DFT results

Na₄Mn₃Si₂O₉ (#189); r2SCAN+U; net magnetic moment μ 0.00 μ_B/atom
NaYSe2 (R-3m); r2SCAN+rVV10; net magnetic moment μ 0.00 μ_B/atom
Hf5Rh4Au2Sn6 (Cm); r2SCAN; net magnetic moment μ 0.00 μ_B/atom
LiTlTeCl₆ (#149); r2SCAN+rVV10; net magnetic moment μ 0.00 μ_B/atom
EuZnSn (#186); r2SCAN+rVV10; net magnetic moment μ 2.34 μ_B/atom
CaCe₂Os₃Si₃ (#129); r2SCAN; net magnetic moment μ 0.00 μ_B/atom
(H3O)Cs2(HSO4)(SO4)·H2O (P1); r2SCAN; net magnetic moment μ 0.00 μ_B/atom
Pd₂BeAl (#4); r2SCAN; net magnetic moment μ 0.00 μ_B/atom